r²SCAN gives CaSi<sub>2</sub>B<sub>2</sub>O<sub>8</sub> in Pnma a vibrational free energy (50 K) of 109 meV/atom, a vibrational free energy (100 K) of 108 meV/atom, a vibrational free energy (200 K) of 103 meV/atom, a vibrational free energy (298 K) of 93 meV/atom, a vibrational free energy (600 K) of 36 meV/atom and a vibrational free energy (1000 K) of -89 meV/atom.
r²SCAN+U predicts that laihunite (Fe<sub>3</sub>Si<sub>2</sub>O<sub>8</sub>) has a vibrational free energy (50 K) of 83 meV/atom, a vibrational free energy (100 K) of 82 meV/atom, a vibrational free energy (200 K) of 76 meV/atom, a vibrational free energy (298 K) of 63 meV/atom, a vibrational free energy (600 K) of -9 meV/atom and a vibrational free energy (1000 K) of -157 meV/atom.
r²SCAN+rVV10 predicts that AgErBaSe<sub>3</sub> in Cmcm has a vibrational free energy (50 K) of 20 meV/atom, a vibrational free energy (100 K) of 13 meV/atom, a vibrational free energy (200 K) of -14 meV/atom, a vibrational free energy (298 K) of -53 meV/atom, a vibrational free energy (600 K) of -217 meV/atom and a vibrational free energy (1000 K) of -495 meV/atom.
r²SCAN+rVV10 gives MnMg<sub>2</sub>Te<sub>3</sub> in Cc a vibrational free energy (50 K) of 26 meV/atom, a vibrational free energy (100 K) of 20 meV/atom, a vibrational free energy (200 K) of -5 meV/atom, a vibrational free energy (298 K) of -40 meV/atom, a vibrational free energy (600 K) of -193 meV/atom and a vibrational free energy (1000 K) of -455 meV/atom.
r²SCAN+U+rVV10 gives Mo<sub>2</sub>Rb<sub>3</sub>Br<sub>9</sub> in P6<sub>3</sub>/mmc a vibrational free energy (50 K) of 17 meV/atom, a vibrational free energy (100 K) of 8 meV/atom, a vibrational free energy (200 K) of -24 meV/atom, a vibrational free energy (298 K) of -69 meV/atom, a vibrational free energy (600 K) of -248 meV/atom and a vibrational free energy (1000 K) of -546 meV/atom.
r²SCAN+rVV10 predicts that BrCl in Cmcm has a vibrational free energy (50 K) of 24 meV/atom, a vibrational free energy (100 K) of 17 meV/atom, a vibrational free energy (200 K) of -10 meV/atom, a vibrational free energy (298 K) of -48 meV/atom, a vibrational free energy (600 K) of -207 meV/atom and a vibrational free energy (1000 K) of -478 meV/atom.
r²SCAN predicts that MgH<sub>2</sub>Se<sub>2</sub>O<sub>6</sub> in P2<sub>1</sub>/c has a vibrational free energy (50 K) of 112 meV/atom, a vibrational free energy (100 K) of 110 meV/atom, a vibrational free energy (200 K) of 101 meV/atom, a vibrational free energy (298 K) of 86 meV/atom, a vibrational free energy (600 K) of 9 meV/atom and a vibrational free energy (1000 K) of -142 meV/atom.
r²SCAN predicts that SrCaYRuO6 in Pc has a vibrational free energy (50 K) of 59 meV/atom, a vibrational free energy (100 K) of 57 meV/atom, a vibrational free energy (200 K) of 47 meV/atom, a vibrational free energy (298 K) of 29 meV/atom, a vibrational free energy (600 K) of -64 meV/atom and a vibrational free energy (1000 K) of -244 meV/atom.
r²SCAN gives Li<sub>2</sub>MoO<sub>6</sub>Te in P2<sub>1</sub>/c a vibrational free energy (50 K) of 70 meV/atom, a vibrational free energy (100 K) of 69 meV/atom, a vibrational free energy (200 K) of 60 meV/atom, a vibrational free energy (298 K) of 43 meV/atom, a vibrational free energy (600 K) of -42 meV/atom and a vibrational free energy (1000 K) of -209 meV/atom.
r²SCAN predicts that MgGeP<sub>2</sub> in P-4m2 has a vibrational free energy (50 K) of 47 meV/atom, a vibrational free energy (100 K) of 45 meV/atom, a vibrational free energy (200 K) of 32 meV/atom, a vibrational free energy (298 K) of 11 meV/atom, a vibrational free energy (600 K) of -96 meV/atom and a vibrational free energy (1000 K) of -295 meV/atom.
r²SCAN+rVV10 predicts that Ca<sub>3</sub>SrSe<sub>4</sub> in P4/mmm has a vibrational free energy (50 K) of 26 meV/atom, a vibrational free energy (100 K) of 22 meV/atom, a vibrational free energy (200 K) of 1 meV/atom, a vibrational free energy (298 K) of -31 meV/atom, a vibrational free energy (600 K) of -173 meV/atom and a vibrational free energy (1000 K) of -422 meV/atom.
r²SCAN predicts that AgSrSeF in P4/nmm has a vibrational free energy (50 K) of 26 meV/atom, a vibrational free energy (100 K) of 20 meV/atom, a vibrational free energy (200 K) of -4 meV/atom, a vibrational free energy (298 K) of -39 meV/atom, a vibrational free energy (600 K) of -190 meV/atom and a vibrational free energy (1000 K) of -450 meV/atom.
r²SCAN+U gives La2NiMnO6 in P21/c a vibrational free energy (50 K) of 60 meV/atom, a vibrational free energy (100 K) of 59 meV/atom, a vibrational free energy (200 K) of 49 meV/atom, a vibrational free energy (298 K) of 31 meV/atom, a vibrational free energy (600 K) of -60 meV/atom and a vibrational free energy (1000 K) of -237 meV/atom.
r²SCAN gives Ni<sub>16</sub>Ta<sub>6</sub>Si<sub>7</sub> G phase a vibrational free energy (50 K) of 43 meV/atom, a vibrational free energy (100 K) of 41 meV/atom, a vibrational free energy (200 K) of 28 meV/atom, a vibrational free energy (298 K) of 6 meV/atom, a vibrational free energy (600 K) of -104 meV/atom and a vibrational free energy (1000 K) of -308 meV/atom.
r²SCAN+rVV10 gives CuBiP<sub>2</sub>Se<sub>6</sub> in R-3 a vibrational free energy (50 K) of 31 meV/atom, a vibrational free energy (100 K) of 25 meV/atom, a vibrational free energy (200 K) of 1 meV/atom, a vibrational free energy (298 K) of -33 meV/atom, a vibrational free energy (600 K) of -180 meV/atom and a vibrational free energy (1000 K) of -433 meV/atom.
r²SCAN gives MgSr<sub>3</sub>Ge<sub>2</sub> in Ibam a vibrational free energy (50 K) of 22 meV/atom, a vibrational free energy (100 K) of 16 meV/atom, a vibrational free energy (200 K) of -10 meV/atom, a vibrational free energy (298 K) of -47 meV/atom, a vibrational free energy (600 K) of -205 meV/atom and a vibrational free energy (1000 K) of -475 meV/atom.
r²SCAN gives ScYO<sub>3</sub> in R-3 a vibrational free energy (50 K) of 63 meV/atom, a vibrational free energy (100 K) of 62 meV/atom, a vibrational free energy (200 K) of 54 meV/atom, a vibrational free energy (298 K) of 38 meV/atom, a vibrational free energy (600 K) of -46 meV/atom and a vibrational free energy (1000 K) of -214 meV/atom.
r²SCAN+U predicts that AgF₄Mn in #14 has a vibrational free energy (50 K) of 45 meV/atom, a vibrational free energy (100 K) of 41 meV/atom, a vibrational free energy (200 K) of 25 meV/atom, a vibrational free energy (298 K) of -1 meV/atom, a vibrational free energy (600 K) of -121 meV/atom and a vibrational free energy (1000 K) of -337 meV/atom.
r²SCAN predicts that BeS in R3m has a vibrational free energy (50 K) of 75 meV/atom, a vibrational free energy (100 K) of 75 meV/atom, a vibrational free energy (200 K) of 69 meV/atom, a vibrational free energy (298 K) of 57 meV/atom, a vibrational free energy (600 K) of -14 meV/atom and a vibrational free energy (1000 K) of -164 meV/atom.
r²SCAN+U predicts that NbFeSr<sub>4</sub>O<sub>8</sub> in Cmmm has a vibrational free energy (50 K) of 53 meV/atom, a vibrational free energy (100 K) of 50 meV/atom, a vibrational free energy (200 K) of 38 meV/atom, a vibrational free energy (298 K) of 16 meV/atom, a vibrational free energy (600 K) of -88 meV/atom and a vibrational free energy (1000 K) of -284 meV/atom.
r²SCAN predicts that CuAlHfS4 in Imma has a vibrational free energy (50 K) of 41 meV/atom, a vibrational free energy (100 K) of 38 meV/atom, a vibrational free energy (200 K) of 23 meV/atom, a vibrational free energy (298 K) of -2 meV/atom, a vibrational free energy (600 K) of -119 meV/atom and a vibrational free energy (1000 K) of -333 meV/atom.
r²SCAN predicts that Co<sub>21</sub>Sc<sub>2</sub>B<sub>6</sub> in Fm-3m has a vibrational free energy (50 K) of 50 meV/atom, a vibrational free energy (100 K) of 48 meV/atom, a vibrational free energy (200 K) of 37 meV/atom, a vibrational free energy (298 K) of 18 meV/atom, a vibrational free energy (600 K) of -83 meV/atom and a vibrational free energy (1000 K) of -274 meV/atom.
r²SCAN+rVV10 gives Bi<sub>2</sub>Ba<sub>3</sub>Te<sub>2</sub>S<sub>4</sub> in R-3m a vibrational free energy (50 K) of 20 meV/atom, a vibrational free energy (100 K) of 14 meV/atom, a vibrational free energy (200 K) of -14 meV/atom, a vibrational free energy (298 K) of -53 meV/atom, a vibrational free energy (600 K) of -218 meV/atom and a vibrational free energy (1000 K) of -496 meV/atom.
r²SCAN gives calcium ferrite-type Al<sub>2</sub>MgO<sub>4</sub> a vibrational free energy (50 K) of 85 meV/atom, a vibrational free energy (100 K) of 85 meV/atom, a vibrational free energy (200 K) of 81 meV/atom, a vibrational free energy (298 K) of 72 meV/atom, a vibrational free energy (600 K) of 10 meV/atom and a vibrational free energy (1000 K) of -125 meV/atom.
r²SCAN predicts that BaSiO<sub>3</sub> in C2/c has a vibrational free energy (50 K) of 77 meV/atom, a vibrational free energy (100 K) of 75 meV/atom, a vibrational free energy (200 K) of 65 meV/atom, a vibrational free energy (298 K) of 47 meV/atom, a vibrational free energy (600 K) of -42 meV/atom and a vibrational free energy (1000 K) of -212 meV/atom.
r²SCAN predicts that Al<sub>4</sub>BaAs<sub>2</sub>O<sub>12</sub> in I4/m has a vibrational free energy (50 K) of 86 meV/atom, a vibrational free energy (100 K) of 86 meV/atom, a vibrational free energy (200 K) of 81 meV/atom, a vibrational free energy (298 K) of 70 meV/atom, a vibrational free energy (600 K) of 6 meV/atom and a vibrational free energy (1000 K) of -132 meV/atom.
r²SCAN+rVV10 gives Cd2Sn2SbAs3 in C2 a vibrational free energy (50 K) of 24 meV/atom, a vibrational free energy (100 K) of 17 meV/atom, a vibrational free energy (200 K) of -9 meV/atom, a vibrational free energy (298 K) of -46 meV/atom, a vibrational free energy (600 K) of -204 meV/atom and a vibrational free energy (1000 K) of -473 meV/atom.
r²SCAN gives Na2O in Fm-3m a vibrational free energy (50 K) of 45 meV/atom, a vibrational free energy (100 K) of 44 meV/atom, a vibrational free energy (200 K) of 32 meV/atom, a vibrational free energy (298 K) of 12 meV/atom, a vibrational free energy (600 K) of -92 meV/atom and a vibrational free energy (1000 K) of -289 meV/atom.
r²SCAN gives CrBeLa<sub>3</sub>S<sub>7</sub> in P6<sub>3</sub> a vibrational free energy (50 K) of 40 meV/atom, a vibrational free energy (100 K) of 37 meV/atom, a vibrational free energy (200 K) of 21 meV/atom, a vibrational free energy (298 K) of -4 meV/atom, a vibrational free energy (600 K) of -123 meV/atom and a vibrational free energy (1000 K) of -340 meV/atom.
r²SCAN+rVV10 gives Si<sub>5</sub>H<sub>8</sub>Cl<sub>4</sub> in I-4 a vibrational free energy (50 K) of 129 meV/atom, a vibrational free energy (100 K) of 126 meV/atom, a vibrational free energy (200 K) of 115 meV/atom, a vibrational free energy (298 K) of 99 meV/atom, a vibrational free energy (600 K) of 19 meV/atom and a vibrational free energy (1000 K) of -133 meV/atom.
r²SCAN+rVV10 predicts that MoCs<sub>2</sub>Se<sub>4</sub> in Pnma has a vibrational free energy (50 K) of 20 meV/atom, a vibrational free energy (100 K) of 11 meV/atom, a vibrational free energy (200 K) of -21 meV/atom, a vibrational free energy (298 K) of -65 meV/atom, a vibrational free energy (600 K) of -242 meV/atom and a vibrational free energy (1000 K) of -536 meV/atom.
r²SCAN predicts that Al<sub>2</sub>MgTeS<sub>6</sub> in C2/c has a vibrational free energy (50 K) of 45 meV/atom, a vibrational free energy (100 K) of 42 meV/atom, a vibrational free energy (200 K) of 28 meV/atom, a vibrational free energy (298 K) of 4 meV/atom, a vibrational free energy (600 K) of -109 meV/atom and a vibrational free energy (1000 K) of -316 meV/atom.